Computed values

formula	system	method	remark	result
T-phase (P4mm) PbTiO3 (001) layer between two grounded Pt (001) contacts	16 cation planes thick, ending in TiO2 below and PbO above, fcc Pt strained to fit the film, abrupt single-domain model, polarized toward the top interface, planes counted from the interface that the polarization points away from	r2SCAN+rVV10	not checked against measurements	out-of-plane polar offset Δz(cation–anion) at cation plane 1 0.30 Å; out-of-plane polar offset Δz(cation–anion) at cation plane 2 0.46 Å; out-of-plane polar offset Δz(cation–anion) at cation plane 3 0.35 Å; out-of-plane polar offset Δz(cation–anion) at cation plane 4 0.48 Å; out-of-plane polar offset Δz(cation–anion) at cation plane 5 0.34 Å; out-of-plane polar offset Δz(cation–anion) at cation plane 6 0.48 Å
Ta,N-codoped t-HfO2 (P42/nmc) with 3.12% Ta on the cation sublattice and 1.56% N on the anion sublattice	relaxed lattice parameters and positions (zero stress), one Hf31TaO63N SQS, no configurational averaging	LDA	not checked against measurements; the tetragonal cell is distorted, and is tetragonal only on average	smallest of the three pseudocubic lattice parameters 5.009 Å; intermediate pseudocubic lattice parameter 5.045 Å; max(apc, bpc, cpc) 5.111 Å
(001) facet of SnF4	reaction Sn* + F* + SiCl4(g) → SnCl* + SiFCl3(g) at a top Sn atom (originally bonded to 6 F), 1.65 nm² supercell	RPBE//r2SCAN+rVV10	not checked against measurements	reaction energy of ligand uptake -0.66 eV
tetragonal P42/nmc phase of Hf0.5Zr0.5O2 with Ge on 3.12% of the cation sublattice and charge-uncompensated vacancies on 1.56% of the O sublattice	relaxed lattice parameters and positions (zero stress), one Zr16Hf15GeO63 SQS, no configurational averaging	GGA-PBEsol	not checked against measurements	smallest of the three pseudocubic lattice parameters 5.057 Å; intermediate pseudocubic lattice parameter 5.058 Å; max(apc, bpc, cpc) 5.171 Å